First-principles data

| compound | space group | case | functional | remark | substitution energy [eV] |
|---|---|---|---|---|---|
| wurtzite InN | P63mc | Hg substituting for In, 1 in 18 | SevenNet-l3i5 (machine-learned potential) | - | 2.70 |
| θ-CuGa2 | P4/mmm, tetragonal | Si atom occupying a Ga lattice site, 1 in 16 | DFT (PBEsol) | - | 0.41 |
| GaAlO3 | - | Zn substituting for Ga in a sheet, 1 in 7 | AM05 | doubtful: it includes the strain energy of another functional's geometry | 1.66 |
| TaTiCN | P4/mmm, tetragonal | Zr atom occupying a Ti lattice site, 1 in 8 | DFT (PBE) | doubtful | 0.33 |
| Ge2SiN4 | Cc | Ga substituting for Ge (site 1 of 2), 1 in 8 | PET-OMat-S (machine-learned potential) | - | 0.40 |
| Hf2ZrSe6 | P-3m1 | S substituting for Se (site 2 of 3), 1 in 24 | DFT (PBE) | doubtful: it includes the strain energy of another functional's geometry | -0.36 |
| La3Y | P6_3/mmc, hexagonal | Lu atom occupying an Y lattice site, 1 in 6 | PW91 | doubtful: it includes the strain energy of another functional's geometry | 0.03 |
| In2Ga3AlN6 | P3m1, trigonal | P atom occupying a N lattice site (site 6 of 6), 1 in 24 | revPBE | doubtful: it includes the strain energy of another functional's geometry | 1.55 |
| ordered HgSe0.75Te0.25 | P3m1, trigonal | In atom occupying a Hg lattice site (site 1 of 4), 1 in 16 | DFT (PBEsol) | - | -0.31 |
| corundum-type indium(III) oxide | R-3c, rhombohedral | Pb atom occupying an In lattice site, 1 in 12 | DFT (PBE) | - | 1.94 |
| Ge4TeSe3 | R3m | P substituting for Te, 1 in 4 | DFT (PBEsol) | - | 0.23 |
| orthorhombic mercury(II) oxide | - | F atom occupying an O lattice site, 1 in 16 | DFT-LDA | doubtful: it includes the strain energy of another functional's geometry | -0.79 |
| Li2Ga2AlGe | P1, triclinic | Zn atom occupying a Ga lattice site (site 3 of 4), 1 in 8 | DFT (PBE) | doubtful: it includes the strain energy of another functional's geometry | 0.40 |
| OsSe2 | Pa-3 | Br substituting for Se, 1 in 16 | DFT (PBE) | doubtful: it includes the strain energy of another functional's geometry | 0.91 |
| PbSiGe2 | R3m, rhombohedral | P atom occupying a Ge lattice site (next to 1 Pb and 3 Si), 1 in 14 | DFT (PBEsol) | doubtful: it includes the strain energy of another functional's geometry | 0.59 |
| MoSnSi | P3_212, trigonal | Bi atom occupying a Sn lattice site, 1 in 9 | DFT (PBEsol) | - | 1.83 |